Compound  Space group  Theory  Fermi-level density of states [per eV per atom]
UFe8Al4  I4/mmm  DFT-r2SCAN  0.58